Simulation summary

Calculations on thermal ALD of Cu on Cu(111) from Cu(P(CH3)3)Cp, then N2O (doses: 10 Pa for 2 s then 100 Pa for 10 s, with 5 s purges) with a mean-field microkinetic model on r2SCAN+rVV10//rev-vdW-DF2 (worse than guessing on published processes) (remark: this model missed its lab check; the precursor already loosens a ligand as it lands; the model has no sink for the precursor's carbon, so any that stays limits growth; saturation is unsure, as dense layers rebuild the surface; self-limited growth, with solid C favoured) yield a net growth per cycle (GPC) of Cu at 200 °C of 0.24 atoms/nm² and a net growth per cycle (GPC) of Cu at 300 °C of 4.7 atoms/nm².